DFT results

compound; symmetry; functional; E_form [eV per atom]
tetragonal VAgSi2; P4/mmm; PBEsol; 0.01